Calculated properties

Q: What does TASK give for extra H atom at an interstitial site near the amorphous HfO2/amorphous In3GaZn2O8 interface (6.3 Å into the amorphous In3GaZn2O8 from interface 1, bonded to 1 O at charge +1, bonded to 2 In at charge -1) (remark: one site in one model; shallow levels aren't counted)?
A: The stable charge q between the valence and conduction band edges of a-In3GaZn2O8 is 1 e.

Q: What does r²SCAN give for an O atom (bonded to 2 In and 2 Zn at 1.88 to 2.28 Å) in amorphous InGaZnO4 of low density (4.75 g/cm³) (defect-free, quenched sample 6) (remark: such values missed their lab check; a learned potential made the glass)?
A: The oxygen-17 quadrupolar coupling C_Q is 2.29 MHz and the electric field gradient asymmetry parameter is 0.33.

Task: estimate the LAK on r2SCAN geometries result for a Zn atom (bonded to 4 O; 3.87 Å from the defect) at an O vacancy holding one H (charge +1; as H on metal; the missing O was bonded to 2 Ga and 1 Zn; nearest metals Ga at 1.9 Å, Zn at 1.9 Å, Ga at 2.4 Å, Ga at 3.7 Å and Zn at 3.9 Å) in amorphous 1:3:2 indium-gallium-zinc oxide (remark: such values missed their lab check; a learned potential made the glass).
Answer: nuclear quadrupole coupling constant C_Q of ⁶⁷Zn 25.3 MHz

Q: What does vdW-DF2 give for MeSH adsorbed on bare Rh(111) (coverage 1.01 per nm², intact) (remark: at best metastable, as a reacted form is lower in r2SCAN+rVV10)?
A: The min. d(S–Rh), adsorbate S to surface Rh is 2.38 angstrom.

Q: What does r²SCAN give for an O vacancy with added 2 H near the interface of amorphous Al2O3 on amorphous In3GaZn2O8 (0.4 Å into the amorphous Al2O3 from interface 1) (remark: one site in one model; the passivant doesn't stay bonded at the defect; this method missed its lab check)?
A: The O-H bond length, charge state +4 is 0.984 angstrom, the ν̃_harm(O-H), charge state +4 is 3355 cm-1, the fundamental O-H stretch frequency (anharmonic), charge state +4 is 3071 cm-1, the harmonic O-D bond-stretching wavenumber, charge state q = +4 is 2442 cm-1 and the anharmonic fundamental O–²H stretch wavenumber, charge state +4 is 2293 cm-1.

Q: What does TASK on r2SCAN geometries give for InGaZnO4 (R3m) with Zr on 25% of the In sites (3.1×10²¹ cm⁻³) (crystal with Ga and Zn in separate layers, periodic array of neutral dopants, at the undoped r2SCAN lattice, no spin-orbit coupling) (remark: not checked against measurements)?
A: The host-core-aligned shift of the valence band maximum (VBM) with doping is -0.029 eV, the Bloch character retained by the valence band edge is 98 %, the zirconium character of the valence band edge is 0.0 %, the dopant-induced CB edge shift (host-core reference) is 0.067 eV, the unfolded weight at the conduction band edge Ec is 93 % and the Zr character of the CBM is 1.5 %.

Q: What does scalar-relativistic Hartree-Fock give for an isolated neutral Cl–Sb atom pair (lowest electronic state found, head-on collision, by centre-of-mass energy) (remark: not checked against measurements)?
A: The minimum internuclear distance at a collision energy of 1000 eV is 0.588 angstrom and the minimum internuclear distance at a collision energy of 3000 eV is 0.3953 angstrom.

Task: estimate the PW6B95-D3(BJ)//ωB97X-D3(BJ) result for the gas-phase silylation Rh(hfac)(CO)2 + Si2H6 → Rh(SiH3)(CO)2 + SiH3OC(CF3)(CHC(CF3)(O)) (hfac: hexafluoroacetylacetonate) (remark: not checked against measurements).
Answer: TS enthalpy at 298 K relative to separated reactants (singlet pathway, step 1 of 2) 66.6 kJ mol⁻¹

Q: What does r2SCAN+rVV10 give for an isolated slab with 8 metal-atom layers built from bulk ferroelectric Pca21 Hf0.5Zr0.5O2 in the (101) orientation (polar axis c, Hf and Zr in alternate planes, with 5 H2O taken up on each face per 37 Å² cell) (remark: not checked against measurements)?
A: The bond length averaged over cation layer 7 counting inward from the face toward which the polarization points is 2.136 angstrom and the bond length averaged over cation layer 8 counting inward from the face toward which the polarization points is 2.134 angstrom.

Q: What does scalar-relativistic CCSD(T) give for an isolated pair of neutral Be and Mo atoms (lowest electronic state found, relative to the separate atoms) (remark: not checked against measurements)?
A: The interaction energy at a separation of 1.4 Å is 6.345 eV, the interaction energy at a separation of 1.5 Å is 4.367 eV, the interaction energy at a separation of 1.6 Å is 3.052 eV, the interaction energy at a separation of 1.8 Å is 1.242 eV, the interaction energy at a separation of 2 Å is 0.098 eV and the interaction energy at a separation of 2.2 Å is -0.465 eV.

Q: What does r2SCAN+rVV10 give for the reaction Si-N + NH3 → Si-NH2 + H-N of one molecule with one Si-N bond in amorphous SiN:H containing 20 at.% hydrogen (modeled as Si44N62H26) (at one 1.79 Å bond picked for a low transition state and for a low product, with the attacked Si bonded to 1 H and 3 N, and the leaving N to 1 H and 2 Si at angles of 109° and 136° to the bond) (remark: this method missed its lab check on reaction energies; the glass is a bond-switching model; includes a lasting rearrangement of the glass)?
A: The reaction free energy (25 °C, 1 bar of each gas) is -0.47 eV, the reaction free energy (400 °C, 1 bar of each gas) is 0.12 eV and the reaction free energy (900 °C, 1 bar of each gas) is 0.87 eV.

Q: What does HSE06-D3(BJ)//r2SCAN+rVV10 give for the etch step (*Si)SiF3 → *SiF + SiF2(g) (SiF2 leaving; once the site has reacted with 2 F2) on Si(111):F with one F per top Si (1.15 nm² cell) (remark: r2SCAN+rVV10 missed its lab check on desorption; an adsorbed atom starts beneath the surface)?
A: The reaction energy to the separated products is 1.93 eV and the ΔE_des of the gaseous product is 0.40 eV.

Q: What does HSE06 (partly with r2SCAN force constants) + T-matrix and Boltzmann transport give for the fluorine interstitial in B4 zinc monoxide (charge -1, no free-carrier scattering, 1e20 defects/cm³) (remark: the same calculation in r2SCAN missed its lab check on dopants that give free carriers; the defect's scattering is probably a little low)?
A: The mean phonon-defect scattering rate τ⁻¹ at 1.5 THz from the force-constant perturbation VK alone is 1.7 ns⁻¹, the mean phonon-defect scattering rate τ⁻¹ at 2 THz from the force-constant perturbation VK alone is 4.8 ns⁻¹, the mean phonon-defect scattering rate τ⁻¹ at 3 THz from the force-constant perturbation VK alone is 31 ns⁻¹ and the mean phonon-defect scattering rate τ⁻¹ at 4 THz from the force-constant perturbation VK alone is 49 ns⁻¹.

Q: What does r2SCAN ΔSCF on r2SCAN+rVV10 geometries give for a C atom (bonded to 3 H and Al; one of 2 alike) of intact adsorbed AlMe3 on a-Al2O3 with F coverage of 7.2 nm⁻² (coverage 0.90 per nm²) (remark: its lab check passed, but had no case like this; one small patch, and a learned potential made the glass; the surface is metastable, as it has a lower form; partly dissociated, with a bond stretched by over 18%; at best metastable, as a reacted form is lower; a bond of the surface opens)?
A: The BE(C 1s) relative to E_vac of the surface prior to adsorption (single-line experimental calibration) is 289.75 eV.

Q: What does r2SCAN on r2SCAN+rVV10 geometries give for a C atom (bonded to 3 H and C; one of 6 alike) of intact adsorbed La(iPrCp)3 on hydroxylated α-cristobalite SiO2(101) (single silanols, 4.9 OH/nm²) (coverage 0.61 per nm²)?
A: The net Bader charge of the carbon atom in the ground state is 0.01 e, the QTAIM charge of C in the presence of the core hole, including the hole's charge is -1.10 e, the Bader electrons gained by the adsorbate upon core-hole creation (overestimates the charge transfer) is 0.05 and the CLS_max − CLS_min for C 1s over like atoms (initial state) is 0.40 eV.

Q: What does r²SCAN give for titanium-site gallium in B1 titanium(IV) carbide (remark: not checked against measurements)?
A: The triply degenerate eigenvalue of the elastic dipole tensor (> 0 for dilatation of the crystal) is 2.2 eV.